According to DFT (r2SCAN), AlAu<sub>2</sub>Pd<sub>4</sub> in P1 has a d<sub>NN</sub>(Pd–Al) of 2.47 Å, a d<sub>NN</sub>(Pd–Pd) of 2.71 Å, a d<sub>NN</sub>(Pd–Au) of 2.74 Å and a d<sub>NN</sub>(Au–Au) of 2.76 Å.

According to r²SCAN+rVV10, C<sub>15</sub>H<sub>21</sub>BrO in P2<sub>1</sub> has a d<sub>NN</sub>(C–H) of 1.09 Å, a d<sub>NN</sub>(C–O) of 1.22 Å, a d<sub>NN</sub>(C–C) of 1.50 Å and a d<sub>NN</sub>(C–Br) of 2.01 Å.

At the DFT (r2SCAN) level, Ca<sub>9</sub>CdO<sub>10</sub> in C2/m shows a d<sub>NN</sub>(Ca–O) of 2.37 Å and a d<sub>NN</sub>(Cd–O) of 2.41 Å.

According to DFT (r2SCAN), N<sub>5</sub>Pm<sub>4</sub>Sm in I4 has a d<sub>NN</sub>(Sm–N) of 2.49 Å and a d<sub>NN</sub>(Pm–N) of 2.50 Å.

At the DFT (r2SCAN) level, LuSi in Cmcm shows a d<sub>NN</sub>(Si–Si) of 2.47 Å and a d<sub>NN</sub>(Lu–Si) of 2.86 Å.

According to DFT (r2SCAN), Am<sub>2</sub>BaK<sub>2</sub>O<sub>7</sub> in I4/mmm has a d<sub>NN</sub>(Am–O) of 1.96 Å, a d<sub>NN</sub>(K–O) of 2.64 Å and a d<sub>NN</sub>(Ba–O) of 2.94 Å.

According to DFT (r2SCAN), Ba8NiAgAu2 in P2/m has a d<sub>NN</sub>(Ba–Ni) of 3.11 Å, a d<sub>NN</sub>(Ba–Au) of 3.27 Å and a d<sub>NN</sub>(Ba–Ag) of 3.35 Å.

According to r²SCAN+rVV10, RbTlNbBr6 in C2/c has a d<sub>NN</sub>(Nb–Br) of 2.57 Å, a d<sub>NN</sub>(Tl–Br) of 3.23 Å and a d<sub>NN</sub>(Rb–Br) of 3.36 Å.

According to r²SCAN+rVV10, La<sub>4</sub>SrTe<sub>5</sub> in I4/mmm has a d<sub>NN</sub>(La–Te) of 3.21 Å and a d<sub>NN</sub>(Sr–Te) of 3.24 Å.

At the r²SCAN+U+rVV10 level, Br<sub>2</sub>IMnNa in P2<sub>1</sub>/m shows a d<sub>NN</sub>(Mn–Br) of 2.61 Å, a d<sub>NN</sub>(Na–Br) of 2.83 Å and a d<sub>NN</sub>(Mn–I) of 2.97 Å.

According to r²SCAN+rVV10, C14H13AgF6N5P in P-1 has a d<sub>NN</sub>(C–H) of 1.08 Å, a d<sub>NN</sub>(C–N) of 1.16 Å, a d<sub>NN</sub>(C–C) of 1.38 Å, a d<sub>NN</sub>(P–F) of 1.61 Å and a d<sub>NN</sub>(Ag–N) of 2.15 Å.

According to DFT (r2SCAN), Ta<sub>3</sub>W in Pm-3n has a d<sub>NN</sub>(Ta–Ta) of 2.61 Å and a d<sub>NN</sub>(Ta–W) of 2.92 Å.

At the DFT (r2SCAN) level, GeRhTm in Pnma shows a d<sub>NN</sub>(Rh–Ge) of 2.52 Å and a d<sub>NN</sub>(Tm–Rh) of 2.95 Å.

At the DFT (r2SCAN) level, Ag<sub>11</sub>Al<sub>4</sub>Mg<sub>9</sub> in Cmmm shows a d<sub>NN</sub>(Ag–Al) of 2.71 Å, a d<sub>NN</sub>(Mg–Ag) of 2.81 Å and a d<sub>NN</sub>(Mg–Al) of 2.91 Å.

According to DFT (r2SCAN), FeGaLa<sub>4</sub> in P-1 has a d<sub>NN</sub>(Fe–Fe) of 2.48 Å, a d<sub>NN</sub>(La–Fe) of 2.93 Å and a d<sub>NN</sub>(La–Ga) of 3.10 Å.

At the DFT (r2SCAN) level, Sr2NiPd3Sn4 in P-4m2 shows a d<sub>NN</sub>(Ni–Sn) of 2.61 Å, a d<sub>NN</sub>(Pd–Sn) of 2.61 Å and a d<sub>NN</sub>(Sr–Ni) of 3.49 Å.

At the r²SCAN+rVV10 level, Ag<sub>2</sub>BaGeSTe<sub>3</sub> in P1 shows a d<sub>NN</sub>(Ge–S) of 2.22 Å, a d<sub>NN</sub>(Ag–S) of 2.55 Å, a d<sub>NN</sub>(Ge–Te) of 2.59 Å and a d<sub>NN</sub>(Ba–S) of 3.20 Å.

At the DFT (r2SCAN) level, CuIr<sub>2</sub>Sn<sub>4</sub> in R-3m shows a d<sub>NN</sub>(Ir–Cu) of 2.60 Å and a d<sub>NN</sub>(Ir–Sn) of 2.67 Å.

According to DFT (r2SCAN), AgCMnY<sub>2</sub> in P4/mmm has a d<sub>NN</sub>(Mn–C) of 1.96 Å, a d<sub>NN</sub>(Y–C) of 2.49 Å and a d<sub>NN</sub>(Y–Ag) of 3.17 Å.

At the DFT (r2SCAN) level, VFe6Rh in P4/mmm shows a d<sub>NN</sub>(Fe–Fe) of 2.51 Å, a d<sub>NN</sub>(V–Fe) of 2.51 Å and a d<sub>NN</sub>(Fe–Rh) of 2.53 Å.

At the DFT (r2SCAN) level, RbAcPdO3 in C2/m shows a d<sub>NN</sub>(Pd–O) of 2.04 Å, a d<sub>NN</sub>(Ac–O) of 2.51 Å and a d<sub>NN</sub>(Rb–O) of 2.90 Å.

According to DFT (r2SCAN), ordered Hf<sub>0.5</sub>Zr<sub>0.5</sub>Si in Amm2 has a d<sub>NN</sub>(Si–Si) of 2.43 Å, a d<sub>NN</sub>(Hf–Si) of 2.72 Å and a d<sub>NN</sub>(Zr–Si) of 2.72 Å.

At the r²SCAN+U level, Cl<sub>6</sub>KPuU in P-31c shows a d<sub>NN</sub>(U–Cl) of 2.78 Å, a d<sub>NN</sub>(Pu–Cl) of 2.87 Å and a d<sub>NN</sub>(K–Cl) of 3.17 Å.

At the r²SCAN+rVV10 level, C<sub>30</sub>H<sub>26</sub>F<sub>8</sub>N<sub>4</sub>O<sub>2</sub> in P-1 shows a d<sub>NN</sub>(H–O) of 1.00 Å, a d<sub>NN</sub>(H–N) of 1.04 Å, a d<sub>NN</sub>(C–H) of 1.08 Å, a d<sub>NN</sub>(C–N) of 1.33 Å, a d<sub>NN</sub>(C–F) of 1.34 Å and a d<sub>NN</sub>(C–C) of 1.38 Å.